Simulation summary

clean (0001)-oriented α-Al$_2$O$_3$ surface, surface Al atom (bonded to 3 O, and to Cl of the adsorbate; 0.3 Å above the adsorbate-free surface's top heavy atom) beside reacted GeCl4 (split into Cl3Ge (on Al and O) and Cl (on Al)), adsorbed at a surface density of 0.73 × 10¹⁴ per cm² | r²SCAN ΔSCF on r²SCAN+rVV10 geometries (remark: its lab check passed, but had no case like this; other products may be lower) | Al 2p3/2 binding energy shift relative to the substrate peak 0.19 eV | Al 2p3/2 initial-state shift vs. the substrate line -0.11 eV | final-state (screening) contribution to the Al 2p3/2 binding energy shift from the substrate line 0.30 eV
bare NiAl(110), surface Al atom (bonded to 8 Ni and 5 Al, and to N of the adsorbate; 2.0 Å below the adsorbate-free surface's top heavy atom) beside reacted NF3 (split into N (on Al and Ni) and 3 × F (on Al)), coverage 1.08 per nm² | r²SCAN ΔSCF on r²SCAN+rVV10 geometries (remark: its lab check passed, but had no case like this; other products may be lower) | Al 2p3/2 binding energy shift relative to the substrate peak 0.37 eV | Al 2p3/2 initial-state shift vs. the substrate line 0.34 eV | final-state (screening) contribution to the Al 2p3/2 binding energy shift from the substrate line 0.03 eV
hydroxylated MgO(111), with 13.1 bridging OH per nm², Al atom (bonded to 3 Cl, and to 3 O of the surface) of intact adsorbed AlCl3, coverage 1.09 per nm² | PBEsol ΔSCF on r²SCAN+rVV10 geometries (remark: not checked against measurements) | ΔBE(Al 2p3/2) vs. gas-phase AlCl$_3$ (reference Al bonded to 3 Cl) -5.41 eV
clean Rh(111) surface, Al atom (in AlCl2; bonded to 2 Cl, and to 3 Rh of the surface) of the adsorbed product of the step AlCl3 → AlCl2* + Cl*, adsorbed at a surface density of 1.01 × 10¹⁴ per cm² | RPBE ΔSCF on r²SCAN+rVV10 geometries (remark: not checked against measurements; the product may have lower forms) | XPS chemical shift of Al 2p3/2 vs. Al bonded to 3 Cl in AlCl$_3$(g) (adsorbate-free surface work function added) -4.40 eV
clean RuAl(110) surface, surface Al atom (bonded to 6 Ru and 4 Al, and to Cl of the adsorbate; level with the adsorbate-free surface's top heavy atom) beside reacted AlMe2Cl (split into C2H6Al (on Ru) and Cl (on Al and Ru)), adsorbed at a surface density of 1.00 × 10¹⁴ per cm² | PBEsol ΔSCF on r²SCAN+rVV10 geometries (remark: its lab check passed, but had no case like this; other products may be lower) | Al 2p3/2 binding energy shift relative to the substrate peak 0.76 eV
Si(100)-(2×1) slab with one OH at the same end of every dimer in a row and one H at the opposite end, Al atom (bonded to H and 2 C, and to O of the surface) of intact adsorbed AlHMe2, adsorbed at a surface density of 0.85 × 10¹⁴ per cm² | HSE06 ΔSCF on r²SCAN+rVV10 geometries (remark: not checked against measurements) | core-level Al 2p3/2 binding-energy shift (relative to Al bonded to H and 2 C in gaseous AlHMe2) -2.69 eV
clean AlN(10$\bar{1}$0) surface, surface Al atom (bonded to 3 N, and to C of the adsorbate; 0.2 Å above the adsorbate-free surface's top heavy atom) beside reacted AlMe2Cl (split into CH3AlCl (on Al and N) and CH3 (on Al)), adsorbed at a surface density of 1.08 × 10¹⁴ per cm² | r²SCAN ΔSCF on r²SCAN+rVV10 geometries (remark: its lab check passed, but had no case like this; other products may be lower) | Al 2p3/2 binding energy shift relative to the substrate peak 0.06 eV | Al 2p3/2 initial-state shift vs. the substrate line -0.08 eV | final-state (screening) contribution to the Al 2p3/2 binding energy shift from the substrate line 0.14 eV
α-cristobalite SiO2(101) with 4.9 single silanols per nm², Al atom (in CH4AlO; bonded to O and C, and to 2 O of the surface) of the adsorbed product of the step O-AlMe2* + H2O → O-AlMe(OH)* + CH4 (earlier: AlMe3 monomer binds at O-H and loses Me as CH4), coverage 0.61 per nm² | HSE06 ΔSCF on r²SCAN+rVV10 geometries (remark: not checked against measurements; the product may have lower forms) | Al 2p3/2 XPS binding energy relative to that of Al with 3 C neighbours in trimethylaluminium vapour 0.33 eV
bare C54-TiSi2(001), Al atom (in C2H6AlCl; bonded to 2 C and Cl, and to 2 Si and 2 Ti of the surface) of reacted AlMe2Cl (inserted into a surface bond), coverage 0.64 per nm² | r²SCAN ΔSCF on r²SCAN+rVV10 geometries (remark: not checked against measurements; the thin slab distorts; the surface is metastable, as it has a lower form; other products may be lower) | ΔBE(Al 2p3/2) vs. Al bonded to 2 C and Cl in AlMe2Cl(g) (adsorbate-free surface work function added) -2.98 eV | initial-state part of the Al 2p3/2 shift (relative to Al bonded to 2 C and Cl in gaseous AlMe2Cl, after adding the adsorbate-free surface's work function) 0.27 eV | final-state (screening) part of the Al 2p3/2 shift (relative to Al bonded to 2 C and Cl in gaseous AlMe2Cl, after adding the adsorbate-free surface's work function) -3.25 eV